According to one-shot HSE06 on r2SCAN+rVV10 orbitals and geometries, a free-standing (001) film of 6 cation layers cut from monoclinic (P21/c) ZrO2 (2×1 cell, bare, doped with 1 Ta for Zr and 1 N for O per 54 Å² cell, dopants in the second cation layer) (remark: the same calculation in r2SCAN+rVV10 missed its lab check) has a ΔE_seg from the slab center, negative if favorable of -0.254 eV per Ta.